First-principles data

crystal & symmetry & functional & remark & result \\
\hline
NbTi2Ge3 & P-6m2, no. 187 & MACE-MPA-0 (machine-learned potential) & - & Hill-averaged shear modulus GH 37.43 GPa; aggregate Young's modulus Y (VRH) 102.8 GPa; C11 150.6 GPa; C12 119.9 GPa; C13 123.1 GPa; C33 189.4 GPa \\
VRb2Cl3F & Immm, no. 71 & CHGNet 0.3.0 (machine-learned potential) & not the ground state & Hill-averaged shear modulus GH 7.81 GPa; aggregate Young's modulus Y (VRH) 20.84 GPa; Poisson's ratio (Voigt–Reuss–Hill average) 0.334; longitudinal wave velocity of the polycrystalline aggregate 3.214 km s⁻¹; isotropic aggregate VS 1.605 km s⁻¹; θD from elastic constants 178.3 K \\
AuRbSe2O8 & P-1, no. 2 & SevenNet-0 (machine-learned potential) & - & Hill-averaged shear modulus GH 4.77 GPa; aggregate Young's modulus Y (VRH) 12.37 GPa; highest Γ-point phonon frequency of the simulation cell 890.9 cm⁻¹; Poisson's ratio (Voigt–Reuss–Hill average) 0.296; longitudinal wave velocity of the polycrystalline aggregate 1.940 km s⁻¹; isotropic aggregate VS 1.044 km s⁻¹ \\
CsGeO6I & P312, no. 149 & DFT-PBEsol & - & Hill-averaged shear modulus GH 26.87 GPa; aggregate Young's modulus Y (VRH) 69.80 GPa; C11 160.5 GPa; C12 70.69 GPa; C13 18.32 GPa \\
Al3CuSb2Te2 & P-4m2, no. 115 & PET-OMAD-S (machine-learned potential) & - & Hill-averaged shear modulus GH 26.59 GPa; aggregate Young's modulus Y (VRH) 68.45 GPa; C11 96.10 GPa; C12 24.53 GPa; C13 41.79 GPa; C33 73.97 GPa \\
In2Ag3Ge & P6/mmm, no. 191 & MACE-MPA-0 (machine-learned potential) & - & Hill-averaged shear modulus GH 15.84 GPa; aggregate Young's modulus Y (VRH) 43.06 GPa; C11 86.08 GPa; C12 48.18 GPa; C13 33.61 GPa; C33 65.28 GPa \\
RuVSi & I4mm, no. 107 & PET-OMat-S (machine-learned potential) & - & Hill-averaged shear modulus GH 84.80 GPa; aggregate Young's modulus Y (VRH) 224.3 GPa; C11 344.7 GPa; C12 140.0 GPa; C13 171.4 GPa; C33 251.2 GPa \\
NbAlO4 & I-4m2, no. 119 & MACE-MPA-0+D3(BJ) (machine-learned potential) & - & Hill-averaged shear modulus GH 59.18 GPa; aggregate Young's modulus Y (VRH) 159.0 GPa; C11 314.6 GPa; C12 139.8 GPa; C13 127.3 GPa; C33 179.8 GPa \\
PtCu2Al & Pmm2 & PET-OMat-S (machine-learned potential) & - & Hill-averaged shear modulus GH 57.55 GPa; aggregate Young's modulus Y (VRH) 153.8 GPa; Poisson's ratio (Voigt–Reuss–Hill average) 0.336; longitudinal wave velocity of the polycrystalline aggregate 4.639 km s⁻¹; isotropic aggregate VS 2.306 km s⁻¹; θD from elastic constants 324.4 K \\
Ni3Co2Ti3 & P-62m, no. 189 & PET-OMat-S (machine-learned potential) & - & Hill-averaged shear modulus GH 51.29 GPa; aggregate Young's modulus Y (VRH) 139.4 GPa; C11 241.7 GPa; C12 137.8 GPa; C13 132.7 GPa; C33 198.2 GPa \\
Ga7NAs6 & R3, no. 146 & DFT-PBEsol & - & Hill-averaged shear modulus GH 46.59 GPa; aggregate Young's modulus Y (VRH) 116.6 GPa; C11 148.4 GPa; C12 46.99 GPa; C13 38.13 GPa \\
ScSb2Se4Br & C2/m & SevenNet-l3i5 (machine-learned potential) & - & Hill-averaged shear modulus GH 10.57 GPa; aggregate Young's modulus Y (VRH) 27.18 GPa; highest Γ-point phonon frequency of the simulation cell 226.6 cm⁻¹; Poisson's ratio (Voigt–Reuss–Hill average) 0.285; longitudinal wave velocity of the polycrystalline aggregate 2.652 km s⁻¹; isotropic aggregate VS 1.454 km s⁻¹ \\